crystal; case; theory; remark; result
Mo(110), with half a layer of O in threefold hollows (2×1); "surface Mo atom (bonded to 2 O and 10 Mo, and to N of the adsorbate; 0.9 Å below the adsorbate-free surface's top heavy atom) beside adsorbed atomic N, coverage 0.89 per nm²"; RPBE ΔSCF on r²SCAN+rVV10 geometries; -; "Mo 3d5/2 core-level binding energy relative to E_F (calibrated against one experimental peak) 228.51 eV; XPS chemical shift of Mo 3d5/2 from the substrate component 0.61 eV"
*CH3OH → *CH2OH + *H on Mo5Si3(110) (Si-terminated); -; r²SCAN+rVV10//rev-vdW-DF2; not checked against measurements; reaction energy with each species adsorbed separately -0.16 eV
I⁻ formation from gaseous ZnClI by electron-induced ion-pair dissociation, leaving ZnCl⁺; -; B2GP-PLYP-D3(BJ)//ωB97X-D3(BJ); not checked against measurements; thermochemical threshold E_th(0 K) 9.23 eV
amorphous In-Ga-Zn oxide (In:Ga:Zn = 1:3:2); O atom (bonded to 3 Ga at 1.86 to 1.89 Å), defect-free, quenched sample 1; HSE06 on r²SCAN geometries; "such values missed their lab check; a learned potential made the glass"; ¹⁷O quadrupole coupling constant (C_Q) 5.79 MHz
breakup of the free negative ion WSF3⁻ into WSF2 and F⁻ fragments; -; ωB97M-V//ωB97X-D3(BJ); not checked against measurements; fragmentation energy at 0 K 3.88 eV
anatase TiO2 co-doped with 1 Y substituting for Ti and 1 interstitial H per 8 formula units; lowest in energy of the arrangements tried, cell shape and volume relaxed, space group P1, parent anatase cell axes with a ≤ b; PBEsol on r²SCAN+rVV10 geometries; not checked against measurements; "average oxygen Born charge along a -2.88 e; mean oxygen dynamical effective charge along the b axis -3.06 e; mean cc component of the Born effective charge tensor of O -2.67 e; average hydrogen Born charge along a 0.34 e; mean hydrogen dynamical effective charge along the b axis 0.79 e; mean cc component of the Born effective charge tensor of H 0.39 e"
gas-phase dissociative ionization e⁻ + SnH(OMe)2 → SnH(OMe)⁺ + OCH3 + 2 e⁻; -; B2GP-PLYP-D3(BJ)//ωB97X-D3(BJ); not checked against measurements; thermochemical threshold E_th(0 K) 10.29 eV
clean α-Al2O3(1-102) slab; "surface O atom (bonded to 3 Al; level with the surface's top heavy atom; one of 10 alike)"; HSE06 ΔSCF on r²SCAN+rVV10 geometries; -; "O 1s binding energy (referenced to the vacuum level, calibrated to one measured line) 535.18 eV; XPS chemical shift of O 1s from the substrate component -0.72 eV"
oxygen-vacancy–hydrogen complex near the interface of an amorphous HfO2 film on amorphous InGa3Zn2O8; within non-crystalline HfO2, 0.2 Å from interface no. 1; DFT-HSE06; "one site in one model; includes a wider rearrangement of the stack; a lower structure may be missing; the passivant doesn't stay bonded at the defect; its depth differs with its charge; not checked against measurements"; "energy to release H to an interstitial site 3.8 Å into amorphous HfO2, Fermi level at the VBM of amorphous InGa3Zn2O8 -0.01 eV; binding energy relative to interstitial H 3.8 Å into amorphous HfO2, bound positive, midgap Fermi level of amorphous InGa3Zn2O8 -0.01 eV; E_b (positive if bound) vs. interstitial H 3.8 Å into amorphous HfO2, E_F at the conduction band minimum of amorphous InGa3Zn2O8 -0.01 eV"
Si vacancy near the SiO2/4H-SiC(0001) and (000-1) interfaces; in 4H-SiC, 3.8 Å from C-face SiO2/4H-SiC(000-1) interface 2, site coordinated by 4 C; HISS; "one site in one model; shallow levels aren't counted; the defect moves or rebonds away from this site"; "equilibrium charge state for E_F = E_VBM of 4H-SiC 2 e; most stable charge state when E_F lies at the CBM of 4H-SiC -3 e"
H transfer to the surface (SiH3CH3* → SiH2CH3* + H*) on the Si-terminated (112) slab of tetragonal MoSi2 with a preadsorbed F layer of 14.5 atoms nm⁻²; simulation cell of 1.24 nm² in the surface plane; r²SCAN+rVV10//rev-vdW-DF2; "the same calculation in rev-vdW-DF2 missed its lab check on clean surfaces' barriers; the layer has a lower arrangement that the search missed; the surface itself rearranges; the layer rearranges into a higher form than its reference, and a lower one may exist; may include a further rebuilding of the surface"; apparent activation energy relative to the gas-phase reactant 0.50 eV
low-density a-InGaZnO4 model with ρ = 5.24 g·cm⁻³; "O atom (bonded to 1 In and 3 Zn; 3.61 Å from the defect) at interstitial H (charge -1; as a hydroxyl; nearest metals Ga at 2.4 Å, Zn at 2.5 Å, Ga at 3.1 Å, Ga at 3.6 Å and Zn at 3.6 Å)"; LAK on r²SCAN geometries; "such values missed their lab check; a learned potential made the glass; it may ionize in a larger cell; metals trap two of the electrons, and in HSE06 such forms are almost never as stable as charge +1; includes a lasting rearrangement of the glass"; ¹⁷O quadrupole coupling constant (C_Q) -3.06 MHz
Cl replacing one Se atom in isolated 1L puckered SnSe; -; dielectric-dependent range-separated hybrid r²SCAN; "the defect holds the carrier little better than the perfect sheet does; the same atoms are lower as another defect; a charge is only barely stable; such values missed their lab check"; "(-/2-) charge transition level above the VBM 2.01 eV; (-/2-) charge transition level below the CBM 0.18 eV; ε(-1/-2) vs. vacuum -3.07 eV"
AlMe3 adsorbed on bare Cu(111); coverage 1.14 per nm², intact; r²SCAN+rVV10; this method missed its lab check; adsorption energy with respect to half a free trimethylaluminum dimer -0.54 eV
GaN (wurtzite), Mg content 16.7% and Zr content 16.7% of cation sites; 0 GPa, Ga32Mg8Zr8N48 quasirandom supercell, single configuration; r²SCAN+rVV10; this method missed its lab check; "optical dielectric constant normal to the c-axis 5.75; ε_∞ parallel to c 5.91"
an isolated pair of neutral Li atoms; lowest electronic state found, relative to the separate atoms; scalar-relativistic PBE0; not checked against measurements; "V(r = 0.6 Å) 29.18 eV; V(r = 0.7 Å) 18.41 eV; V(r = 0.8 Å) 12.23 eV; V(r = 0.9 Å) 8.600 eV; V(r = 1 Å) 6.380 eV; V(r = 1.1 Å) 4.948 eV"